At the HSE06 on r2SCAN geometries level, an O atom (bonded to 1 In and 2 Ga; 3.15 Å from the defect) at an O vacancy (charge +2; the missing O was bonded to 2 In and 1 Ga; nearest metals In at 2.5 Å, Ga at 3.0 Å, In at 3.0 Å, Zn at 3.1 Å and In at 3.3 Å) in low-density non-crystalline InGaZnO4 (mass density 5.53 g/cm³) (remark: such values missed their lab check; a learned potential made the glass; the sign means little, as η is near 1) shows a ¹⁷O C_Q of 4.49 MHz.